wurtzite BeO (P63mc), interstitial H next to interstitial H, charge 0, C3v symmetry by RPBE at r2SCAN's lattice → H–H bond length at the defect 0.713 Å
gas-phase oxidative addition TaHCp2 + PH3 → TaH2(PH2)Cp2 by ωB97X-D3(BJ) → entropy change of the reaction at 298 K and 1 bar -177.7 J/(mol K), zero-point energy correction to the reaction enthalpy 16.8 kJ/mol
amorphous In-Ga-Zn-O (In:Ga:Zn = 3:2:1), Ga atom (bonded to 4 O; 3.06 Å from the defect) at an O vacancy with one H 2.3 Å away (charge -1; as H on metal; the missing O was bonded to 2 In and 2 Ga; the metals nearest to the vacant site are In at 1.8 Å, Ga at 2.2 Å, In at 2.4 Å, Ga at 2.4 Å and In at 2.8 Å) by HSE06 on r2SCAN geometries (remark: such values missed their lab check; a learned potential made the glass; metals trap two of the electrons, and in HSE06 such forms are almost never as stable as charge +1) → ⁷¹Ga QCC (C_Q) 24.8 MHz
clean (111) surface of iridium, band of the C-C stretch of CH bonded to two C and Co (mixed with the bend of CH bonded to two C and Co; the higher in wavenumber of 2 such; 2 modes per cell) at the reacting site after the step CoCp(CO)2 → Co(C5H5)(CO)* + CO*, slab model with a cell area of 1.0 nm² by DFT (PBEsol) (remark: such values missed their lab check in r2SCAN+rVV10; the product may have lower forms) → harmonic vibrational frequency (intensity-weighted average) 1353 cm⁻¹
fluorinated w-ZnO(10-10), 11.9 F nm⁻², surface Zn atom (bonded to 2 O and F, and to F of the adsorbate; 2.6 Å below the adsorbate-free surface's top heavy atom) beside intact adsorbed MoF6, coverage 0.75 × 10¹⁴ cm⁻² by r2SCAN+rVV10 (remark: the surface is metastable, as it has a lower form; partly dissociated, with a bond stretched by over 18%; at best metastable, as a reacted form is lower; a bond of the surface opens) → minimum Zn–O bond length 1.93 Å, maximum bond distance r_max(Zn–O) 1.94 Å, bonded Zn–F distance 1.94 Å, Zn–F bond length to the adsorbate 2.03 Å
excess P atom in non-crystalline Ru70Ta30, optimized from starting points in the largest free-volume pockets, avg. over sites by PBEsol on r2SCAN geometries (remark: not checked against measurements; a learned potential made the glass) → solution energy referenced to bulk P -1.81 eV, E_sol at the saddle point of the easiest hop, referenced to bulk P -0.65 eV
(111) face of bare nickel, ordered monolayer of the carboxylic acid C5H10O2 (R-COOH → RCOO* + ½ H2, R = butyl), coverage 5.5 molecules nm⁻², 2 per surface cell by rev-vdW-DF2 (remark: this kind of calculation missed its lab check; such tilts were far too large) → average tail tilt angle from the surface normal 28.5 °
amorphous ternary oxide containing gallium and zinc in a mole ratio of 2 to 1, Ga atom (bonded to 5 O; 3.30 Å from the defect) at interstitial H (charge -1; as H on metal; nearest metals Zn at 1.7 Å, Ga at 1.7 Å, Ga at 3.2 Å, Ga at 3.3 Å and Ga at 3.4 Å) by HSE06 on r2SCAN geometries (remark: such values missed their lab check; a learned potential made the glass; usually not the lowest form at this charge; includes a lasting rearrangement of the glass) → ⁷¹Ga QCC (C_Q) 15.2 MHz
pristine TiN(100), ordered monolayer of the sulfonic acid C8H18O3S (R-SO3H → RSO3* + ½ H2, R = octyl), coverage 3.74 molecules nm⁻², 1 per surface cell by rev-vdW-DF2 (remark: this kind of calculation missed its lab check) → molecular layer thickness, taken as the vertical distance from the uncoated surface's top atom to the layer's top atom, H not counted 9.5 Å
SiH2F(ads) → SiH2(ads) + F(ads) on NiSi(010) (Ni/Si termination, b < a < c) by rev-vdW-DF2 → breaking F-Si bond distance at the TS 1.98 Å, rigid-slab imaginary frequency at the first-order saddle point, given as a positive number 83 cm⁻¹, net atomic Bader charges summed over the adsorbate in the transition state -0.50 e, ZPVE correction to the forward barrier height 0.02 eV
alpha-Ge, nearest-neighbor F_i–Sn_Ge pair, at the experimental lattice parameters, charge state +1 by DFT (r2SCAN) (remark: such values missed their lab check; one k-point can split like atoms by about 0.3 eV) → ΔE_B(Ge 2p) w.r.t. perfect bulk (initial-state approx., 1 atom, 2.6 Å from defect center) 0.05 eV, ΔE_B(Ge 2p) w.r.t. perfect bulk (initial-state approx., 1 atom, 2.8 Å from defect center) 0.76 eV, ΔE_B(Ge 2p) w.r.t. perfect bulk (initial-state approx., 1 atom, 2.9 Å from defect center) 0.10 eV, ΔE_B(Ge 2p) w.r.t. perfect bulk (initial-state approx., 1 atom, 3.0 Å from defect center) 0.12 eV, Ge 2p binding-energy shift from the defect-free crystal in the initial-state approximation (average of 2 atoms 3.8 Å from the defect center) 0.24 eV, Ge 2p binding-energy shift from the defect-free crystal in the initial-state approximation (average of 2 atoms 3.9 Å from the defect center) 0.16 eV
interstitial H in non-crystalline In-La oxide of metal ratio In:La = 5:1, site-averaged value by DD-PBE0 (remark: a learned potential made the glass; not checked against measurements) → minimum one-hop energy barrier, proton to another O atom, q = +1 0.65 eV, lowest saddle-point energy relative to the initial site for one H hop between metals, q = -1 0.57 eV
elementary step Al(CH3)3* → Al(CH3)2* + CH3* on Ru(0001) at an F precoverage of 11.8 nm⁻², periodic surface cell of 1.02 square nanometres by RPBE//rev-vdW-DF2 (remark: any barrier to entering the layer is left out; no saddle, as the path falls straight to the products; the top lies below the separated reactants or products) → E_a,app along the proposed path (gas-phase reactant as reference) -0.50 eV
Si (Fd-3m, no. 227), V on an interstitial site at the Frank sessile partial dislocation of interstitial type, Burgers vector 1/3⟨111⟩, line along ⟨110⟩, fault plane (111), core structure: 5/7 ring, with every atom fourfold, one defect per 15.4 Å of line by HSE06 on r2SCAN geometries (remark: not checked against measurements) → equilibrium charge state q at the dislocation core for E_F = E_VBM + E_g/2 0.00 e, most stable charge state in the bulk with the Fermi level at mid-gap 1 e, charge transition level ε(+2/+1) at the dislocation core, relative to the bulk VBM 0.38 eV, charge transition level ε(+1/0) at the dislocation core, relative to the bulk VBM 0.43 eV, bulk defect level (+2/+1) above E_v 0.44 eV, bulk defect level (+1/0) above E_v 1.00 eV
pristine (001) facet of C54-type TiSi2, W atom (in Cl3W; bonded to 3 Cl, and to 2 Si and 2 Ti of the surface) of reacted WCl6 (split into Cl3W (on Si and Ti) and 3 × Cl (on Ti)), coverage 0.64 × 10¹⁴ cm⁻² by r2SCAN on r2SCAN+rVV10 geometries (remark: the thin slab distorts; the surface is metastable, as it has a lower form; other products may be lower) → Bader charge on W in the ground state 0.79 e, atoms-in-molecules (AIM) charge on W with the core vacancy present and its charge counted 0.26 e, Bader electron gain ΔN of the adsorbate in response to core ionization (overestimates the transferred charge) 1.41
bare Mo(110), surface Mo atom (bonded to 10 Mo, and to 2 Cl of the adsorbate; 0.1 Å above the adsorbate-free surface's top heavy atom) beside reacted WCl6 (split into Cl2W (on Mo) and 4 × Cl (on Mo)), coverage 0.89 per nm² by r2SCAN ΔSCF on r2SCAN+rVV10 geometries (remark: its lab check passed, but had no case like this; other products may be lower) → BE(Mo 3d5/2) relative to the Fermi edge with single-line experimental calibration 227.85 eV, molybdenum 3d5/2 core-electron binding energy shift (ΔCEBE) from the same level in the substrate -0.04 eV, Mo 3d5/2 CLS in the initial-state approximation, relative to the substrate peak 0.15 eV, core-hole screening contribution to the Mo 3d5/2 BE shift relative to the substrate signal -0.19 eV
wurtzite GaN, nearest-neighbor N_i–Al_Ga pair, lowest-energy structure taken separately for each charge by hybrid DFT (HSE06) (remark: not checked against measurements) → transition level ε(+1/0) measured from the VBM 1.92 eV, pressure coefficient of the (+1/0) charge transition level with respect to the valence band edge -13 meV/GPa, ∂(E_CBM − ε(+1/0))/∂P 51 meV/GPa
gas-phase reaction Al(CH3)3 + HOSiH2OSiH2OH → Al(OSiH2OSiH2OH)(CH3)2 + CH4, path: direct proton transfer from the second OH; second reactant: a molecular model of a pair of neighbouring silanols; surface modeled: silica by ωB97X-D3(BJ) → entropy of the singlet transition state relative to the separated reactants at 298 K and 1 bar -191.2 J/(mol K), ΔZPE‡ (singlet, relative to separated reactants) -1.5 kJ/mol
rutile TiO2 (P4_2/mnm, no. 136), N_i by DD-RSH-CAM (remark: a lower state may be missing; a charge may not be stable; this method missed its lab check) → transition level ε(+3/-1) measured from the VBM 2.57 eV, transition level ε(+3/-1) measured down from the CBM 1.55 eV
amorphous InGaZnO4 with a low mass density of 4.75 g cm⁻³, O atom (neighbours Ga at 1.85 Å (which has 4 O), In at 2.09 Å (4 O), Zn at 2.10 Å (4 O), In at 2.28 Å (6 O); 3.11 Å from the defect) at an O vacancy holding one H (charge 0; as H on metal; the missing O was bonded to 3 In; nearest metals In at 1.8 Å, In at 2.0 Å, In at 2.2 Å, Zn at 3.1 Å and Zn at 3.3 Å) by HSE06 on r2SCAN geometries (remark: not checked against measurements; a learned potential made the glass; it may ionize in a larger cell; this form is never the stable one in HSE06) → isotropic component of the ¹⁷O hyperfine tensor -59.8 MHz, principal ¹⁷O hyperfine coupling constant of smallest magnitude -50.4 MHz, intermediate-magnitude principal value of the ¹⁷O hyperfine tensor -50.6 MHz, largest-magnitude principal value of the ¹⁷O hyperfine tensor -78.3 MHz
amorphous In-Ga-Zn-O (In:Ga:Zn = 1:2:1), Ga atom (neighbours O at 1.84, 1.86, 1.97 and 2.06 Å; H at 1.66 Å; nearest metal In at 3.20 Å; 1.66 Å from the defect) at an O vacancy with one H 3.9 Å away (charge -1; as H on metal; the missing O was bonded to 1 In, 2 Ga and 1 Zn; the metals nearest to the vacant site are Ga at 1.8 Å, In at 2.0 Å, In at 2.2 Å, Zn at 2.5 Å and In at 3.2 Å) by DFT (r2SCAN) (remark: such values missed their lab check; a learned potential made the glass; the structure isn't a minimum in HSE06; metals trap two of the electrons, and in HSE06 such forms are almost never as stable as charge +1; the sign means little, as η is near 1) → ⁷¹Ga QCC (C_Q) 19.3 MHz, electric-field-gradient (EFG) asymmetry η 0.89
amorphous ternary oxide containing indium and zinc in a mole ratio of 1 to 3, Zn atom (neighbours O at 2.01, 2.04, 2.05 and 2.13 Å; H at 1.76 Å; nearest metal Zn at 2.78 Å; 1.76 Å from the defect) at an O vacancy holding one H (charge +1; as H on metal; the missing O was bonded to 1 In and 3 Zn; nearest metals Zn at 1.8 Å, Zn at 2.0 Å, In at 2.4 Å, Zn at 2.5 Å and Zn at 3.0 Å) by LAK ΔSCF on r2SCAN geometries (remark: not checked against measurements; a learned potential made the glass; without the cell's charged background, about 0.2 eV higher per unit of positive charge) → E_B(Zn 2p) − ⟨E_B(Zn 2p, defect-free film)⟩ 0.12 eV
α-cristobalite SiO2(101) with 4.9 single silanols per nm², band of the rock of CH3 bonded to C (mixed with the C-C stretch of CH2 bonded to C and Si; wag of CH2 bonded to C and Si; one mode per cell) at the reacting site after the step O-H* + Si(nPr)Cl3 → O-Si(nPr)Cl2* + HCl, 1.6 nm² cell by DFT (PBEsol) (remark: not checked against measurements; the product may have lower forms) → infrared intensity per cell for polarization perpendicular to the surface 0.0 km/mol
normal As-As bond with an extra H atom near the Al2O3/In0.5Ga0.5As(001) interface with As termination, bottom As-terminated (001) In0.5Ga0.5As/Al2O3 interface #2, site 1.2 Å into In0.5Ga0.5As by DFT (r2SCAN) (remark: one site in one model; a lower state of another sort isn't counted; the passivant doesn't stay bonded at the defect; not checked against measurements) → binding energy of H in the p-type limit (E_F at the In0.5Ga0.5As VBM, free-atom reference, positive if bound) 2.82 eV, H binding energy E_b (free-atom reference, positive if bound, E_F at In0.5Ga0.5As midgap) 2.73 eV, hydrogen binding energy referenced to the isolated atom in the n-type limit (Fermi energy at the CBM of In0.5Ga0.5As, positive if favorable) 2.63 eV